Task: estimate the DFT (LDA) result for trigonal InAl2N3 (space group P-3m1) (+1% biaxial strain parallel to (0001)).
Answer: effective mass of electrons 0.34 m_e

Task: estimate the DFT (LDA) result for orthorhombic ScHO2 (space group Cmc21) (at 4 gigapascals) (remark: doubtful).
Answer: effective mass of electrons 1.51 m_e

Task: estimate the PW91 result for rhombohedral Ga2InScO6 (space group R3).
Answer: effective mass of electrons 0.30 m_e

Q: What does DFT-r2SCAN give for triclinic Mo4SrBa3O16 (space group P1) (-0.75% biaxial strain parallel to (010)) (remark: doubtful)?
A: The effective mass of electrons is 2.60 m_e.